Calculated properties

Compound & System & Theory & Remark & Transition level above valence band of Si0.25Ge0.75 (-2/-3) [eV] \\
\hline
V_Si near the interface of SiO2 on strain-relaxed Si0.25Ge0.75(001) & 1.0 Å into the Si0.25Ge0.75 from interface 1, at a site bonded to 1 Ge + 1 O + 2 Si & r2SCAN & one site in one model; one charge is only metastable; the defect moves or rebonds away from this site; includes a wider rearrangement of the stack; its rebonding leaves an atom further out short of a bond; not converged with the cell's size; the same calculation in HSE06 missed its lab check & 1.51 \\